- Pd5Zn2Si (palladium zinc silicide) (Pbam): hybrid DFT (HSE06) average DOS within approximately ±0.4 eV of the Fermi level 0.210 states/eV per atom
- YTi2Co3 intermetallic (P4/mmm): AM05 average DOS within approximately ±0.4 eV of the Fermi level 0.862 states/eV per atom
- SrTiVO5 (strontium titanium vanadium oxide) (C2/c), Ti(V)⁰, cell size N_atoms = 32: SOGGA average DOS within approximately ±0.4 eV of the Fermi level 0.311 states/eV per atom, spin polarization near EF 62.47 %, net spin magnetic moment per cell 2.992 μ_B, largest local spin magnetic moment μ_spin 0.708 μ_B
- TaW4N5 (tantalum tungsten nitride) (P-6m2), V(W)⁰ (site 2 of 2), cell size N_atoms = 40: DFT (r2SCAN) average DOS within approximately ±0.4 eV of the Fermi level 0.379 states/eV per atom